DFT (r2SCAN) gives Ta₂Nb₁₀SnC₄P₇ (P6̄m2) a work of adhesion Wad on Cu(111) (r2SCAN) of 3.55 J m-2 and a r2SCAN wetting ratio with Cu(111) of 1.13.